DFT results

outward migration of sulfur at Rh(100), θ = 1.7 S atoms nm⁻², segregation from the preferred site 2.15–4.3 Å deep to the preferred surface site | BEEF-vdW on rescaled rev-vdW-DF2 geometries (remark: not checked against measurements; the saddle leads to a state with a displaced host atom) | Ea (overall, without ZPE) 0.22 eV
migration of the O atom deeper into Pd at its (111) surface, initial state: most stable subsurface site down to 2.15 Å, final state: most stable site 2.15–4.3 Å deep, moving atom: the most weakly adsorbed of 3 O per cell (5.0 nm⁻²), others remain adsorbed | BEEF-vdW on rescaled rev-vdW-DF2 geometries (remark: not checked against measurements) | Ea (overall, without ZPE) 1.55 eV
inward diffusion of N at the Ru(10-10) surface, the most weakly bound atom of an adsorbed layer of 4.3 N atoms/nm² (3 per cell), with the others left on the surface, from its most stable site up to 2.15 Å deep to that 2.15 to 4.3 Å deep | r²SCAN+rVV10 on rescaled rev-vdW-DF2 geometries (remark: not checked against measurements) | Ea (overall, without ZPE) 2.29 eV
H-saturated Ge(100)-(2×1) dimer surface, one H per dimer atom, reaction Ge-H* + Ti(OiPr)4 → Ge-Ti(OiPr)3* + iPrOH (ligand exchange on a hydrogen-ended surface), 1.28 nm² surface cell | HSE06-D3(BJ)//r²SCAN+rVV10 with a ωB97M-V cluster correction (remark: not checked against measurements; the saddle may be that of another motion) | overall reaction barrier, maximum energy rise from any state to a subsequent state, including product desorption 0.93 eV